Simulation summary

When Cd2 Ga3 Zn3 in R32 (+1% equibiaxial strain in (0001)) is calculated with PBEsol, the mean in-plane stress, positive in tension is 0.278 GPa.